A free-standing 0.59 nm diameter [100] nanowire of TiSi in Pnma (12 atoms per repeat, as Ti6Si6) was studied in r2SCAN meta-GGA (remark: partly reconstructed from the ideal cut; magnetic here, unlike the bulk, perhaps spuriously), where its highest atom-resolved magnetic moment equals 1.14 Bohr magnetons, its minimum local magnetic moment (negative if antiparallel to the largest) equals -0.99 Bohr magnetons and its net total of the atom-resolved magnetic moments (12-atom cell) equals 1.42 Bohr magnetons.

an isolated neutral Na–Na atom pair (lowest state identified, atoms colliding head-on, vs. initial relative kinetic energy) was studied in scalar-relativistic CCSD(T) (remark: not checked against measurements), where its turning-point distance for a collision energy of 1 eV equals 1.850 angstrom, its turning-point distance for a collision energy of 3 eV equals 1.563 angstrom, its turning-point distance for a collision energy of 10 eV equals 1.263 angstrom, its turning-point distance for a collision energy of 30 eV equals 1.026 angstrom, its turning-point distance for a collision energy of 100 eV equals 0.783 angstrom and its turning-point distance for a collision energy of 300 eV equals 0.516 angstrom.

Within r²SCAN-D4//ωB97X-D3(BJ), the dissociation of an isolated NbCl$_{5}$(CO) molecule into NbCl$_{4}$(CO) and Cl⁻ upon capture of a free electron (remark: not checked against measurements) is found to have a thermochemical threshold E$_{th}$(0 K) of -0.56 eV.

Within r2SCAN meta-GGA, NiAl in Pm-3m (under a constant hydrostatic pressure of 8 GPa, in tension along [111], other stresses relaxed, stress and strain counted from the hydrostatic state) (remark: not checked against measurements; approximate; only a few wavevectors were tested) is found to have a σ$_{true}$ at first loss of stability (by phonon softening) of 28.1 GPa and a nominal tensile strain at the onset of instability of 14.5 %.

Within r²SCAN+rVV10, substitutional defect H_Se in an unsupported InSe sheet one monolayer thick (remark: a lower bound, as the guest's own compounds aren't counted; not checked against measurements) is found to have a formation energy of the neutral defect under In-rich conditions, with μ_H referenced to H$_{2}$ gas of 1.73 eV and a formation energy of the neutral defect under Se-rich conditions, with μ_H referenced to H$_{2}$ gas of 2.93 eV.

Within PBEsol on rescaled r²SCAN geometries, a freestanding 1.78 nm (111) film of iridium in #225 (8 layers of atoms, upper face decorated with ordered oxygen adatoms (7.8 nm⁻²), J ∥ [1$\bar{2}$1], T = 300 K) (remark: not checked against measurements) is found to have a G$_{ball}$/W (ΔE$_{F}$ = -0.2 eV) of 33.9 G₀/nm, a G$_{ball}$/W (ΔE$_{F}$ = -0.1 eV) of 33.2 G₀/nm, a G$_{ball}$/W (ΔE$_{F}$ = +0.1 eV) of 33.0 G₀/nm and a G$_{ball}$/W (ΔE$_{F}$ = +0.2 eV) of 33.3 G₀/nm.

Within r2SCAN meta-GGA, an O atom (neighbours Zn at 1.92 Å (which has 4 O), Zn at 2.03 Å (4 O), In at 2.17 Å (6 O), In at 2.23 Å (6 O); 2.58 Å from the defect) at an O vacancy holding one H (charge +1; as H on metal; the missing O was bonded to 1 Ga and 2 Zn; nearest metals Ga at 1.7 Å, Zn at 2.2 Å, Zn at 2.3 Å, Ga at 3.2 Å and Ga at 3.4 Å) in am-InGaZnO$_{4}$ (remark: not checked against measurements; a learned potential made the glass; without the cell's charged background, about 0.2 eV higher per unit of positive charge; with the core hole its sign may differ) is found to have a ΔE$_{B}$(O 1s, initial state) with respect to the pristine-film O average of 0.18 eV and an O 1s binding energy shift in the initial-state approximation, relative to the same atom without the defect of 0.70 eV.

Within r2SCAN meta-GGA, Pbca ZrO$_{2}$ with 3.12% Ca cation-site substitution, 1.56% compensating O-site vacancies and 1.56% uncompensated O-site vacancies (zero stress, one Zr$_{31}$CaO$_{62}$ special quasirandom structure (SQS)) (remark: not checked against measurements) is found to have a relative energy with respect to the ferroelectric Pca2_1 phase of -8.0 meV per formula unit.

An N atom (in C9H24HfN3; bonded to 2 C and Hf) of the adsorbed product of the step Hf(NEtMe)4 → Hf(NEtMe)3* + NEtMe* on bare (0001) β-Si$_{3}$N$_{4}$ (adsorbed at an areal density of 0.67/nm²) was studied in r²SCAN ΔSCF on r²SCAN+rVV10 geometries (remark: not checked against measurements; the surface is metastable, as it has a lower form; the product may have lower forms), where its change in N 1s binding energy from its value for N bonded to 2 C and one Hf in tetrakis(ethylmethylamido)hafnium(IV) vapour equals 1.76 eV, its nitrogen 1s chemical shift (initial-state part only) vs. N bonded to 2 C and Hf in gas-phase tetrakis(ethylmethylamino)hafnium equals 2.77 eV and its contribution of final-state effects to the N 1s XPS shift relative to nitrogen bonded to 2 C and Hf in gaseous tetrakis(ethylmethylamido)hafnium equals -1.01 eV.

O atom adsorbed on the clean Pd(111) surface (areal density of adsorbates: 0.95 nm⁻²) was studied in r²SCAN+rVV10, where its Bader charge on the adsorbate (net, positive for electron loss) equals -0.74 e, its work function change upon adsorption equals 0.11 eV and its size of the Hirshfeld-partitioned spin moment on the adsorbed species equals 0.00 Bohr magnetons.

F interstitial in 1:3:2 (In:Ga:Zn) amorphous In-Ga-Zn oxide (site occupied as fluoride at defect charge -1, F sitting 2.07 and 2.24 Å from two Zn cations and 2.09 Å from one Ga, electron chemical potential at the CBM, ½F$_{2}$ reference state) was studied in DD-PBE0 (remark: a learned potential made the glass; not checked against measurements; one site in one model), where its defect formation energy, q = -1 equals -4.10 eV.

gaseous CH2FBr (name: bromofluoromethane) was studied in B2GP-PLYP-D3(BJ)//ωB97X-D3(BJ) (remark: not checked against measurements), where its electron affinity (adiabatic, anion in loosely held pieces) equals 0.70 eV and its vertical electron detachment energy of the weakly bound anionic fragment complex equals 3.56 eV.

Within B2GP-PLYP-D3(BJ)//ωB97X-D3(BJ), the gas-phase dissociative electron attachment e⁻ + MoCp2(OH) → MoCp2⁻ + OH (remark: not checked against measurements) is found to have a thermochemical threshold E$_{th}$(0 K) of 2.47 eV.

The reaction O-H* + RuCp2 → O-Ru(C5H5)* + CpH (RuCp2 = bis(cyclopentadienyl)ruthenium) at a full inhibitor layer of acetic acid (bound by AcOH + OH* → C2H3O2* + H2O; 3.4 per nm²), less one molecule per cell, on amorphous SiO$_{2}$ surface bearing 4.1 OH groups per nm² (1.45 nm² periodic slab model) was studied in optB88-vdW//r²SCAN+rVV10 (remark: not checked against measurements; one patch of a glass that a learned potential made; the slab has a lower form), where its apparent activation energy relative to the separated reactants equals 1.28 eV, its transition-state energy relative to the adsorbed state equals 2.11 eV, its shift of the transition-state energy by the inhibitor, inhibited less uninhibited surface, each at its best site equals 1.03 eV, its reaction energy from the separated reactants to the adsorbed products equals 0.30 eV and its E(separated products) − E(separated reactants) equals 1.57 eV.

Fe substituting for Al at the (111) superlattice intrinsic stacking fault (SISF) in scandium trialuminide in #221 (R = 1/3[$\bar{1}$$\bar{1}$2]) was studied in RPBE on r²SCAN geometries (remark: not checked against measurements), where its ΔE$_{seg}$ (site adjacent to the fault plane, nearest position, negative = segregation favored) equals -0.168 eV.

A free-standing 0.48 nm diameter [110] nanowire of Ag in Fm-3m (3 atoms per repeat, in a competing spin state with moments of up to 0.03 μB that sum to 0.09 μB) was studied in r2SCAN meta-GGA, where its total energy relative to the non-spin-polarised solution (per cell of 3 atoms) equals -0.003 eV.

Within scalar-relativistic r²SCAN, an isolated pair of neutral V and Lu atoms (lowest electronic state found, the interaction energy over the bare nuclei's repulsion) (remark: not checked against measurements; r2SCAN's free V atom has a configuration that isn't the lowest in CCSD(T)) is found to have a screening function at an interatomic distance of 1.6 Å of 0.000368, a screening function at an interatomic distance of 1.8 Å of 9.91e-05, a screening function at an interatomic distance of 2 Å of -2.51e-05 and a screening function at an interatomic distance of 2.2 Å of -0.000121.

Within RPBE on rescaled rev-vdW-DF2 geometries, Br substituting for one Rh atom at a depth of 2.3 Å in Al/Rh-terminated RhAl(110) (remark: the same calculation in rev-vdW-DF2 missed its lab check on pure metals; metastable, as the impurity lies over 1 eV lower away from the site) is found to have an E$_{sub}$ (Br from HBr(g) − ½H$_{2}$(g), Rh to Rh(s)) of 5.37 eV and a segregation energy relative to the equivalent site 4.3 Å below the surface (negative if this site is favored) of -1.03 eV.

Within r²SCAN+rVV10, Ge-doped rutile TiO$_{2}$ (3 Ge replacing Ti in 8 formula units) (C2/m, one SQS, σ$_{ij}$ = 0) (remark: not checked against measurements) is found to have a computed band gap E$_{g}$ of 2.08 eV.

Within PBE0-D3(BJ) on r²SCAN+rVV10 geometries, the reaction Si-O + HF → Si-F + H-O of one molecule with one Si-O bond in fluorine-doped silicate glass (SiOF) with 7 at% F (Si$_{36}$F$_{8}$O$_{68}$ supercell) (attack on the Si of an SiO4 unit at one 1.63 Å bond chosen for a low saddle point, leaving O shared by 2 Si with a bridging angle of 132°) (remark: the glass is a bond-switching model) is found to have a computed supercell bandgap at the Γ point prior to insertion of the molecule of 8.47 eV, a computed band gap E$_{g}$ of the simulation cell (Γ point, pre-reactive complex) of 8.45 eV and a computed HOMO–LUMO gap of the product cell at Γ of 8.37 eV.

Within RPBE//r²SCAN+rVV10, the etch step SF4(g) → F (on 1 Mg) + SF3 (on 2 Mg and 1 O) (SF4 breaking its S-F bond) on clean MgO(100) (lateral cell size: 1.41 nm²) (remark: not checked against measurements; a barrierless path may exist; the path starts from an adduct; the saddle covers only a later part of the step) is found to have a ΔE‡ relative to the adsorbed reactants of 0.54 eV and an E$_{TS}$ (relative to separated reactants) of 0.17 eV.

Cu(111) with an adlayer of O atoms (periodic surface cell of 0.9 square nanometres) was studied in RPBE//rev-vdW-DF2 (remark: the surface itself rearranges; at best metastable in rev-vdW-DF2; may be far too high, as forms that rebuild the surface were set aside), where its E$_{f}$ per adsorbate at 10.0 nm⁻² (average, referenced to O$_{2}$(g)) equals -0.88 eV and its E$_{f}$ per adsorbate at 13.3 nm⁻² (average, referenced to O$_{2}$(g)) equals -0.08 eV.

a parallel-oriented BN bilayer during a lateral shift of its top layer from Ab Bc to Ab Ca stacking (ε$_{biaxial}$ = +2%, registry given bottom first, anions in caps) was studied in r²SCAN+rVV10 (remark: not checked against measurements), where its lattice constant (fixed at the monolayer value under this strain) equals 2.548 angstrom, its Δ(V$_{vac}$,top − V$_{vac}$,bottom) equals -254.7 mV, its switchable vertical polarization in 2D (half the absolute difference in areal dipole density between the two states) equals 1.128 pC/m, its interlayer binding energy equals 19.24 meV Å⁻², its barrier to relative in-plane translation of the layers equals 4.93 meV per unit cell and its interlayer sliding barrier per unit area equals 0.877 meV Å⁻².

Within DD-PBE0 on HSE06 geometries, B on Si's site next to interstitial C in diamond cubic Si in Fd-3m (charge 0, spin 1/2, about C2v symmetry, nucleus: Si with 4 Si at 2.34 to 2.36 Å, 4.55 Å from the atom with the most spin, mean of 4 alike) is found to have a spin-up minus spin-down electron count in the atom's Voronoi cell of 0.013 electrons.

4H-SiC (P63mc) at a substitutional Ga doping level of 3.8×10²⁰/cm³ (0.781% of Si lattice sites) (uncharged dopants in a regular array, each on a hexagonal site next to 4 carbon atoms, r2SCAN lattice as before doping, 3m symmetry at the dopant, SOC ignored) was studied in LAK on r²SCAN geometries (remark: not checked against measurements; another form is close in energy, and other methods may prefer it; its carriers are neither clearly free nor bound; the valence band edge is ill-defined), where its doping shift ΔE$_{v}$ of the lowest-energy component of the split VB edge equals -0.131 eV, its SW of the lowest VBM sublevel equals 26 %, its doping shift ΔE$_{v}$ of the second-lowest-energy component of the split VB edge equals 0.090 eV and its VBM spectral weight (second split component from the bottom) equals 71 %.

Within harmonic transition-state theory on rev-vdW-DF2, the reaction Co(CO)2(NO)* → Co(CO)2* + NO* on Co/Si-terminated CoSi2(110) (remark: this method missed its lab check on barriers) is found to have a log10 k$_{fwd}$ (s⁻¹) at 200 °C of 7.7, a log10 k$_{fwd}$ (s⁻¹) at 300 °C of 8.6, a log10 k$_{fwd}$ (s⁻¹) at 400 °C of 9.3 and a 300 °C reverse rate constant per site at unit coverages, log10(k/s⁻¹) of 7.1.

The silicon–oxygen complex (Si$_\text{Ga}$–O$_\text{i}$) in monoclinic gallia (global-minimum configuration found for each charge state) was studied in HSE06 hybrid DFT (remark: not checked against measurements), where its (-1/+1) thermodynamic transition level above the valence band edge equals 2.84 eV, its pressure coefficient of the (+1/-1) transition level relative to the valence band maximum equals -2 meV/GPa and its pressure dependence of the (+1/-1) level depth below E$_{C}$, d(E$_{C}$ − E$_{T}$)/dP equals 48 meV/GPa.

ZrO$_{2}$ in the tetragonal P42/nmc structure with Ba replacing 9.38% of the cations, charge-balanced by vacancies on 4.69% of the O sites (zero stress, one Zr$_{29}$Ba$_{3}$O$_{61}$ special quasirandom structure (SQS)) was studied in HSE06 on r²SCAN+rVV10 geometries (remark: not checked against measurements; the tetragonal cell is distorted, and is tetragonal only on average), where its computed band gap E$_{g}$ (counting any defect levels) equals 5.20 eV.

the gas-phase reaction PdCp(allyl) + HF → Pd(allyl)F + CpH was studied in r²SCAN-D4//PBE0-D3(BJ) (remark: not checked against measurements; the saddle lies below the separated products; the barrier from the reactants' complex may be much higher), where its enthalpy of activation, ΔH‡, at T = 298 K for a single step, with separated reactants as the zero of enthalpy equals 15.4 kJ/mol.

bond scission in Ta(HBr)NBr$_{3}$* to give TaNBr$_{3}$* and HBr* on the N-terminated ε-TaN(10$\bar{1}$1) slab was studied in harmonic transition-state theory on RPBE//rev-vdW-DF2 (remark: the saddle has no imaginary mode on a rigid slab), where its log10 k$_{fwd}$ (s⁻¹) at 200 °C equals 8.5, its log10 k$_{fwd}$ (s⁻¹) at 300 °C equals 9.3, its log10 k$_{fwd}$ (s⁻¹) at 400 °C equals 9.9 and its 300 °C reverse rate constant per site at unit coverages, log10(k/s⁻¹) equals -0.3.

the gas-phase dissociative electron attachment e⁻ + SF5 → SF4 + F⁻ was studied in ωB97M-V//ωB97X-D3(BJ) (remark: not checked against measurements), where its thermochemical threshold E$_{th}$(0 K) equals -1.74 eV.

Within CCSD(T)//ωB97X-D3(BJ), the reaction RuHCl3(g) + e⁻ → RuCl3⁺(g) + H⁻(g) + e⁻ (remark: not checked against measurements; some of this molecule's thresholds have a large triples correction; a ground state's spin is unsure) is found to have a thermochemical threshold E$_{th}$(0 K) of 11.17 eV.